Calculations on Sc2TeS (R-3m) with HSE06 yield a density of states within about 0.2 eV of the Fermi energy of 0.301 states/eV per atom and a mean carrier speed at the Fermi energy of 3.375 10⁵ m/s.
Calculations on Ru2NiAl3 (P-3m1) (7.5 GPa) with WC yield a density of states within about 0.2 eV of the Fermi energy of 0.227 states/eV per atom.
With PBEsol, we obtain for Ca2CuIn (P4/mmm) a density of states within about 0.2 eV of the Fermi energy of 0.696 states/eV per atom, an isotropically averaged Drude plasma energy of 5.403 eV, a Drude plasma frequency for light polarized in the basal plane of 5.766 eV, an unscreened plasma frequency along c of 4.591 eV, a mean ρ_0 × λ over crystal directions of 11.89 10⁻¹⁶ Ω m² and a basal-plane ρλ of 11.48 10⁻¹⁶ Ω m².
With SCAN+rVV10, we obtain for Hf2ZrAl (P4/mmm) a density of states within about 0.2 eV of the Fermi energy of 0.701 states/eV per atom and a mean carrier speed at the Fermi energy of 3.098 10⁵ m/s.
With rVV10, we obtain for Sc2SnP (Cmcm) (using the Sc2GaP cell parameters) a density of states within about 0.2 eV of the Fermi energy of 0.386 states/eV per atom.
Calculations on Sc3Ni2Zn (P4/mmm) (using the Sc3Pd2Zn cell parameters) with optB88-vdW yield a density of states within about 0.2 eV of the Fermi energy of 0.766 states/eV per atom.
With LDA, we obtain for V4NiPd (Cmmm) (+3% (001) biaxial strain) a density of states within about 0.2 eV of the Fermi energy of 1.131 states/eV per atom.
With HSE06, we obtain for MgHfZn4 (P6/mmm) a density of states within about 0.2 eV of the Fermi energy of 0.241 states/eV per atom.
With HSE12, we obtain for Ba2AuCu2 (R-3m) (remark: doubtful) a density of states within about 0.2 eV of the Fermi energy of 0.519 states/eV per atom.
Calculations on TiVInC (P-6m2) with r2SCAN yield a density of states within about 0.2 eV of the Fermi energy of 0.616 states/eV per atom.
Calculations on Cd3PbSe4 (Pmmm) with LDA (VWN) yield a density of states within about 0.2 eV of the Fermi energy of 0.138 states/eV per atom.
Calculations on CaCuGe (P4/nmm) with PBEsol yield a density of states within about 0.2 eV of the Fermi energy of 0.510 states/eV per atom.
Calculations on CsAs (Cmcm) with r2SCAN (remark: doubtful: the k-mesh, or the interpolation on it, may be too coarse) yield a density of states within about 0.2 eV of the Fermi energy of 0.475 states/eV per atom and a mean carrier speed at the Fermi energy of 3.764 10⁵ m/s.
Calculations on CaPdAg (Imma) (using the CaPdCu cell parameters) with HSE06 yield a density of states within about 0.2 eV of the Fermi energy of 0.254 states/eV per atom.
Calculations on CaPdAu6 (I4/mmm) with SCAN yield a density of states within about 0.2 eV of the Fermi energy of 0.254 states/eV per atom.
With HSE06, we obtain for Ag5Pd (P-62m) a density of states within about 0.2 eV of the Fermi energy of 0.269 states/eV per atom.
With OFR2, we obtain for Zr2Ti2GeSi (P4mm) (+1% (001) biaxial strain) a density of states within about 0.2 eV of the Fermi energy of 0.863 states/eV per atom, an E_strain of 2.757 meV atom⁻¹ and an average in-plane normal stress (+ tensile, − compressive) of 2.586 GPa.
With LDA, we obtain for La2Co2SnSi (P4mm) a density of states within about 0.2 eV of the Fermi energy of 0.931 states/eV per atom, a spin polarization P close to the Fermi level of -7.98 % and a largest on-site spin moment of 0.655 Bohr magnetons.
With r2SCAN, we obtain for Gd3GaO (Pm-3m) (remark: not the ground state) a density of states within about 0.2 eV of the Fermi energy of 0.555 states/eV per atom, a spin polarization P close to the Fermi level of 23.21 %, a Hill shear modulus of 29.96 GPa, a VRH-averaged elastic modulus E of 79.77 GPa, a C11 of 132.6 GPa and a C12 of 51.99 GPa.
Calculations on TaZnSi2 (P4/mmm) with PBEsol yield a density of states within about 0.2 eV of the Fermi energy of 0.652 states/eV per atom, a C11 of 134.3 GPa, a C12 of 155.4 GPa, a C13 of 136.4 GPa, a C33 of 213.5 GPa and a C44 of 87.07 GPa.
Calculations on LuPdSi (P63/mmc) with LAK (remark: doubtful) yield a density of states within about 0.2 eV of the Fermi energy of 0.578 states/eV per atom.
Calculations on Hf2N2Te (P63/mmc) with HSE06 yield a density of states within about 0.2 eV of the Fermi energy of 0.040 states/eV per atom.
Calculations on RuCo4Al5 (P4/mmm) with HSE12 yield a density of states within about 0.2 eV of the Fermi energy of 0.149 states/eV per atom.
Calculations on TiMoS3Se (P3m1) (+0.75% axial strain in the [11-20] direction) with GFN1-xTB (tight binding) (remark: doubtful: it relaxed to a cell whose proportions differ from the given one's by over 8%) yield a density of states within about 0.2 eV of the Fermi energy of 0.689 states/eV per atom, an E_strain of 0.386 meV atom⁻¹ and a σ (uniaxial, tension positive) of 0.868 GPa.
With MS2, we obtain for Pd2AgGa (I4/mmm) a density of states within about 0.2 eV of the Fermi energy of 0.248 states/eV per atom and a mean carrier speed at the Fermi energy of 10.13 10⁵ m/s.
With r2SCAN, we obtain for Ti2Ru2C3N (Cmmm) a density of states within about 0.2 eV of the Fermi energy of 0.631 states/eV per atom.
With r2SCAN, we obtain for CuGa3Bi2Se2 (P-4m2) a density of states within about 0.2 eV of the Fermi energy of 0.114 states/eV per atom.
Calculations on ZrTiMoN3 (Imm2) with AM05 yield a density of states within about 0.2 eV of the Fermi energy of 0.433 states/eV per atom.
With r2SCAN, we obtain for ScInC (R-3m) (on the lattice of ScInO) a density of states within about 0.2 eV of the Fermi energy of 0.466 states/eV per atom, an isotropically averaged Drude plasma energy of 4.784 eV, a Drude plasma frequency for light polarized in the basal plane of 5.250 eV, an unscreened plasma frequency along c of 3.679 eV, a mean ρ_0 × λ over crystal directions of 13.39 10⁻¹⁶ Ω m² and a basal-plane ρλ of 11.17 10⁻¹⁶ Ω m².
Calculations on Cr6AlGaN2 (Fm-3m) with rVV10+SOC yield a density of states within about 0.2 eV of the Fermi energy of 1.038 states/eV per atom.
Calculations on TiCoNiGa (I-4m2) (4 GPa) with PBEsol+SOC yield a density of states within about 0.2 eV of the Fermi energy of 0.689 states/eV per atom.
With HSE12s, we obtain for HfNb (Fd-3m) a density of states within about 0.2 eV of the Fermi energy of 1.356 states/eV per atom and a mean carrier speed at the Fermi energy of 4.344 10⁵ m/s.